DFT results

compound & symmetry & case & method & remark & electron effective mass [m_e] \\
\hline
pyrochlore bismuth pyrostannate & #227 & ε$_{biax}$ = +1% in the (110) plane & HLE16 & doubtful & 5.64 \\
cubic CuInC$_{4}$N$_{4}$ & #215 & - & DFT (LDA) & - & 2.15 \\
C4H4Cl2HgN2 & C2/c & - & GLLB-SC & - & 3.19 \\
triclinic C$_{9}$H$_{5}$N & #2 & ε$_{biax}$ = +3% in the (010) plane & r2SCAN+D3(BJ) & doubtful: the cell may not be fully relaxed & 2.10 \\